Computed values

Formula  Symmetry  Case  Theory  Remark  Result
GeTe6Ti  C2/m, #12  -  r2SCAN+rVV10  -  computed Eg (direct) 0.51 eV
CdO4Zn3  Pmn21, #31  -  HSE06  -  E_f -1.40 eV/atom
(010)-oriented Cu2HgSeSiTe3 surface  Cm, #8  -  r2SCAN+rVV10  -  surface energy σ 0.60 J/m2
Sc4O4Se3  Amm2  (100) surface  r2SCAN+rVV10  -  electron affinity at the semilocal level 4.19 eV; ionisation potential from a semi-local functional 5.08 eV
CoGa5Hf  P4/mmm, #123  -  r2SCAN+rVV10  -  crystal elongation from the Wulff construction 1; particle flatness (Wulff model) 1.06; area-weighted mean surface energy from the Wulff construction 1.342 J/m2; formation energy of a 5-nanometer particle -0.194 eV/atom; sphericity of the Wulff shape 0.93
NbV3C2  Imma  (010) surface  r2SCAN+rVV10  -  surface energy σ 3.03 J/m2
NbMn2Ni9  P4/mmm  -  r²SCAN  -  area-weighted mean surface energy from the Wulff construction 2.31 J/m2; particle flatness (Wulff model) 1.07; formation energy of a 5-nanometer particle 0.019 eV/atom
As2Cr3O2Sr2  I4/mmm, #139  -  r2SCAN+rVV10  -  shear modulus of elasticity 59 GPa; Young modulus 142 GPa
ScNbNi2Sn2  I-42d  (111) surface, no spin  r²SCAN  may be polar  surface energy σ 2.01 J/m2
(11-20)-oriented GeTe2 surface  P-3m1, #164  -  r2SCAN+rVV10  -  surface energy σ 0.35 J/m2
C4Hf3Zr  Pm-3m, #221  neutral C-site vacancy (V_C)  r²SCAN  -  change in net magnetic moment per vacancy 0.00 μ_B
GaO3Si  P-31m, #162  -  r²SCAN  -  crystal elongation from the Wulff construction 1.12; particle flatness (Wulff model) 1; surface area fraction of the dominant form on the equilibrium crystal shape 57 %; area-weighted mean surface energy from the Wulff construction 1.26 J/m2; formation energy of a 5-nanometer particle -2.348 eV/atom; sphericity of the Wulff shape 0.95
PdSn  Pnma  (101) surface  r²SCAN  -  surface energy σ 1.05 J/m2
Ge3O9Sc2  P63/mcm, #193  -  r²SCAN  -  ρ 4.13 g/cm³; energy relative to competing phases 175 meV atom⁻¹; cohesive energy of the solid 5.63 eV/atom
AsBiMg2O6  Cmcm, #63  -  r2SCAN+rVV10  -  interband spacing to the next-higher band at the electron band edge 1.30 eV; minimum VB1–VB2 splitting over states near the VBM 0.00 eV; smallest principal effective mass of holes 1.66 m0; mh* along the heaviest direction 14.77 m0; absolute VBM offset between spin channels 0.00 eV; separation ΔE between the top valence band and the next lower band at the hole band edge 0.06 eV
CdCu2SSnTe3  Cm, #8  -  r2SCAN+rVV10  -  shear modulus of elasticity 21 GPa; Young modulus 56 GPa
α-P4S4  -  -  DD-RSH-CAM  -  computed energy band gap 3.45 eV
BaHgSe2  Pmc21, #26  -  r²SCAN  -  ρ 6.47 g/cm³; energy relative to competing phases -24 meV atom⁻¹; cohesive energy of the solid 3.25 eV/atom
Ag2ZnZrSe4  I-4  no spin  r2SCANh  -  mean atomic volume 26.4 Å3/atom
Au2Ga2S3Te  C2, #5  -  an optimally tuned hybrid (PBE-based)  -  tuned short-range Hartree–Fock exchange fraction 27.3 %; Wannier function spread (tuning orbital) 3.16 Å²
Y3GaN2  P63/mmc  -  r²SCAN  -  bulk modulus K 113 GPa
(103)-oriented Mo2Si surface  I4/mcm, #140  -  r²SCAN  -  surface energy σ 2.79 J/m2
Ba2Ti11O24  P-1  -  HSE06  -  computed energy band gap 4.24 eV
S4SiSr2  P21, #4  -  r²SCAN  -  E_f -1.82 eV/atom
(111)-oriented Fe3GeNi12 surface  Im-3m, #229  -  RPBE  -  E_ads(H) from RPBE -0.55 eV; RPBE-calculated adsorption energy E_ads for OH -0.21 eV; RPBE-calculated ΔE_ads(H) − ΔE_ads(OH) -0.34 eV
Ga2SiTa5  I4/mcm, #140  -  r²SCAN  -  magnetization M 0.00 Bohr magnetons per atom
InSb2Se4  R-3m  -  r2SCAN+rVV10  -  mean atomic volume 26.3 Å3/atom
Cl2FTb  C2/c, #15  -  PBEsol with Hubbard-I f levels  probably, if the other bands' is wider than in PBEsol  computed band gap in the Hubbard-I approximation (zero or set by a 4f level) 4.9 eV
GeHfRh  Pnma, #62  -  r²SCAN  -  E_f -0.94 eV/atom
Cr2O8V  C2/m, #12  -  r2SCAN+rVV10  the magnetic order is undecided  magnetization M 0.09 Bohr magnetons per atom
HfFeAl  Cmcm  -  r²SCAN  -  mean atomic volume 15.7 Å3/atom
Mg3MoO6  R3  -  r²SCAN  -  ρ 4.22 g/cm³; energy relative to competing phases 43 meV atom⁻¹; cohesive energy of the solid 5.42 eV/atom